{"formula": "L11 CuPt", "case": "Ge_{Pt} defect, substitution level 1/16", "xc": "MACE-MPA-0 (machine-learned potential)", "ΔE_sub [eV]": 0.0}
{"formula": "MgLaZn2In", "sg": "I-4m2", "case": "Pb substituting for In, 1 in 5", "xc": "HSE06", "ΔE_sub [eV]": 0.0}